Compound & Symmetry & System & lab value & Theory & Remark & Result \\
\hline
MnCu$_{3}$Al$_{4}$ (1 1 0) surface & P4/mmm & film thickness 10.3 Å & - & HSE06 & - & total magnetic moment per atom 0.43 μB per atom \\
MgMnCo$_{3}$O$_{8}$ & C2 & - & - & PBEsol & - & largest atomic spin magnetic moment 2.661 Bohr magnetons \\
MgHg$_{3}$Se$_{2}$Te$_{2}$ & Cmm2 & neutral antisite mercury on the magnesium sublattice, 32-atom supercell, elemental reference states & - & LDA & - & E$_{form}$ 1.69 eV \\
CrB-type yttrium monosilicide (0 0 1) surface & - & film thickness 17.1 Å & - & HSE06 & doubtful: it includes the strain energy of another functional's geometry & surface energy per unit area 1.25 J m-2 \\
WNbV2C3 & Cm & - & - & r2SCAN & - & lattice constant a 5.177 angstrom; b 2.990 angstrom; lattice constant c 9.889 angstrom; density 9.137 g/cm3; avg. NN distance r$_{NN}$ 2.083 angstrom; mean separation ⟨d⟩ between vanadium and its 3 closest neighbors 2.046 angstrom \\
Pt$_{3}$Cu$_{4}$ & I4/mmm & - & - & SevenNet-0 (machine-learned potential) & - & volume 13.4 A^3/atom \\
Fe$_{3}$AlGe (10-11) surface & R-3m & film thickness 4.2 Å & - & r2SCAN & - & total magnetic moment per atom 1.55 μB per atom \\
LiCu2AgZrSe4 & P-42m & - & - & TM & - & formation energy -0.66 eV atom⁻¹ \\
Ti$_{2}$Ni$_{3}$ (0 0 1) surface & Cmcm & film thickness 6.4 Å & - & PBEsol & - & computed band-gap energy 0.00 eV \\
chromium selenide bromide (CrSeBr) & P3m1 & - & - & rMS-RPBEl & doubtful: it includes the strain energy of another functional's geometry & formation energy -0.70 eV atom⁻¹ \\
Sc$_{3}$Pt$_{2}$Sn$_{3}$ & P31m & neutral antisite scandium on the tin sublattice, periodic cell with 24 atoms & - & BEEF-vdW & - & N(E) within ~0.4 eV of E$_{F}$ 0.538 states/eV per atom \\
delafossite copper indium oxide & - & calcium on the indium site, 1 out of 7 & - & r²SCAN+rVV10 & - & computed largest gap near E$_{F}$ 0.942 eV; computed E$_{gap}$ (HOMO-LUMO) 0.000 eV \\
alumina (Al$_{2}$O$_{3}$) & P6$_{3}$/mmc & neutral missing aluminum atom (6-fold site), aluminum-rich, 40 atoms/cell & - & GAM & - & E$_{form}$ 9.18 eV \\
WMoSSe$_{3}$ & - & indium on the tungsten site in a sheet, 1 out of 6 & - & PBEsol & doubtful & total magnetization of the cell 0.999 Bohr magnetons \\
Fe$_{2}$Rh$_{3}$Cu (10-10) surface & P-3m1 & film thickness 3.6 Å & - & r2SCAN & - & N(E) within ~0.2 eV of E$_{F}$ 0.734 states/eV per atom; spin polarisation of the electronic states near the Fermi level -63.33 %; largest atomic spin magnetic moment 3.461 Bohr magnetons \\
Pd$_{3}$Pt$_{5}$Si$_{2}$Ge$_{6}$ & Pm & - & - & HSE06 & - & N(E) within ~0.4 eV of E$_{F}$ 0.227 states/eV per atom \\
TiAl & P3m1 & Hf substituting for Ti (site 1 of 5), 1 in 20 & - & PBEsol & - & N(E) within ~0.4 eV of E$_{F}$ 0.863 states/eV per atom \\
W$_{2}$V$_{2}$S$_{5}$Se$_{3}$ & P3m1 & tantalum on the tungsten site (site 2 of 2), 1 out of 6 & - & rVV10 & - & lattice constant a 3.285 angstrom; lattice constant c 24.95 angstrom; average nearest-neighbor distance at the 6-coordinate dopant site 2.535 angstrom; relative change in volume per atom 0.515 % \\
Rh$_{2}$PtNi & P4/mmm & - & - & PBEsol+DMFT & - & largest long-lived d-shell local moment in the paramagnetic state 0.356 Bohr magnetons; max. instantaneous d moment 1.285 Bohr magnetons \\
Ta$_{2}$WGe$_{3}$Si$_{3}$ (0 0 1) surface & C2 & film thickness 13.2 Å & - & r2SCAN & - & N(E) within ~0.2 eV of E$_{F}$ 0.483 states/eV per atom \\
InGa$_{2}$Al$_{5}$N$_{8}$ & Pmm2 & neutral antisite gallium on the aluminum sublattice (site 4 of 4), 32-atom supercell, elemental reference states & - & PET-MAD-S 1.6 (machine-learned potential) & - & E$_{form}$ 2.53 eV \\
Pb3SnSe2Te2 & Cm & (010) surface, 4.4 Å film & - & HSE06 & - & CBM depth below vacuum 3.27 eV \\
bridgmanite (MgSiO3) & Pnma & Ge substituting for Mg, 1 in 8 & undoped MgSiO3 (enstatite, Pbca): band gap = 8.8 eV (300 K, normal-incidence specular reflectance) & DD-RSH-CAM & - & computed largest gap near E$_{F}$ 6.770 eV; computed E$_{gap}$ (HOMO-LUMO) 6.770 eV \\
Ni$_{3}$Cu (1 0 0) surface & Imm2 & film thickness 3.7 Å & - & PBEsol & - & E$_{vac}$ − E$_{F}$ 4.58 eV \\